Computed values

ZrIrCu (Cmcm)
functional: r2SCAN+D3(BJ)-ATM+SOC
calculated E_gap: 0.00 eV